Calculated properties

PBE0-D3(BJ)//ωB97X-D3(BJ) gives gaseous RuI(CO)4 (name: tetracarbonyliodoruthenium) (remark: not checked against measurements; probably a little low, as the bonds to iodine come out too short) a vertical electron affinity of 2.27 eV and an anion vertical detachment energy of 3.24 eV.
PBE0-D3(BJ)//ωB97X-D3(BJ) predicts that gaseous Ni(CO)3 (name: tricarbonylnickel) (remark: not checked against measurements) has a vertical electron affinity of 1.01 eV, an adiabatic electron affinity of 1.21 eV and an anion vertical detachment energy of 1.29 eV.
r2SCAN-D4//ωB97X-D3(BJ) predicts that gaseous RuO2I2 (name: diiododioxoruthenium) (remark: not checked against measurements; probably a little low, as the bonds to iodine come out too short) has a vertical electron affinity of 2.59 eV and an anion vertical detachment energy of 3.16 eV.
B2GP-PLYP-D3(BJ)//ωB97X-D3(BJ) predicts that gaseous TiFCl (name: chlorofluorotitanium) (remark: not checked against measurements; spin-contaminated) has a vertical electron affinity of 0.92 eV.